{"formula": "GeSe", "case": "two-dimensional (2D) nanosheet", "xc": "r²SCAN", "ionisation energy [eV]": 4.64}
{"formula": "Hg3Pb2SiCl18", "case": "two-dimensional (2D) nanosheet", "xc": "GGA-PBEsol", "ionisation energy [eV]": 7.43}